{"compound": "dissociative ionization of gaseous VOCl into VO + Cl⁺ + 2 e⁻ by electron impact", "method": "PBE0-D3(BJ)//ωB97X-D3(BJ)", "remark": "not checked against measurements", "minimum energy thermochemically required for the reaction at 0 K [eV]": 17.27}